[PBEsol] TaO2F (P42/mmc), -2.4% biaxial strain in the (100) plane, other dimensions held: ⟨d_NN⟩ = 1.916 angstrom, shortest center-to-vertex distance in the Ta coordination polyhedron = 1.883 angstrom, largest Ta–ligand distance in the first coordination shell = 1.973 angstrom
[PBEsol] orthorhombic ordered Ge0.5Si0.5O2 (Fmmm, No. 69), at 8 GPa: computed band gap = 4.57 eV
[TPSS] bcc Cr: electronic DOS in a window of about ±0.2 eV centered on the Fermi energy = 0.671 states/eV per atom, Fermi velocity averaged over the Fermi surface = 5.459 10⁵ m/s
[LDA] orthorhombic HfV2W3 (Cmmm, No. 65): heat of formation = 0.02 eV/atom
[HSE03] rutile NiF2 (P4_2/mnm, No. 136): magnetic moment = 0.00 μ_B/atom
[MEAM (force field)] tetragonal MnFeNi (I4mm, No. 107): average volume per atom = 11.8 Å³/atom
[LDA] Al2PAs (P3m1), -2% biaxial strain in the (0001) plane: total energy per atom referenced to zero strain = 9.799 meV/atom, mean biaxial stress (tension positive) = -3.803 GPa
[WC] monoclinic BaSrTi2O6 (Cm, No. 8): CBM effective mass = 0.68 m_0